Computed values

hydroxyl-covered monoclinic HfO2(-111) with OH densities of 2.3 nm⁻² (terminal) and 2.3 nm⁻² (bridging), surface O atom (bonded to 3 Hf, and to W of the adsorbate; 1.0 Å below the adsorbate-free surface's top heavy atom) beside the adsorbed product of the step O-H* + WCl5 → O-WCl4* + HCl, areal coverage of 0.76 per square nanometer by HSE06 ΔSCF on r2SCAN+rVV10 geometries (remark: its lab check passed, but had no case like this; the product may have lower forms) -> core-level O 1s binding energy (from the vacuum level of the adsorbate-free surface, calibrated to one measured line) 535.80 eV, core-level O 1s binding-energy shift (relative to the substrate's own line) 0.61 eV